DFT results

When an Al–O defect pair (Al(Si)–O(i)) in Si-I (charge state +1) is calculated with r2SCAN (remark: such values missed their lab check; one k-point can split like atoms by about 0.3 eV; the frozen core may make Si's shifts 10 to 20% too large), the mean initial-state Si 2p binding energy shift of 2 atoms at 2.2 Å from the defect centre, relative to the pristine crystal is 1.52 eV, the mean initial-state Si 2p binding energy shift of 2 atoms at 2.8 Å from the defect centre, relative to the pristine crystal is -0.12 eV, the mean initial-state Si 2p binding energy shift of 2 atoms at 3.6 Å from the defect centre, relative to the pristine crystal is 0.66 eV, the mean initial-state Si 2p binding energy shift of 4 atoms at 3.8 Å from the defect centre, relative to the pristine crystal is 0.27 eV, the mean initial-state Si 2p binding energy shift of 4 atoms at 4.1 Å from the defect centre, relative to the pristine crystal is 0.23 eV and the mean initial-state Si 2p binding energy shift of 2 atoms at 4.4 Å from the defect centre, relative to the pristine crystal is 0.24 eV.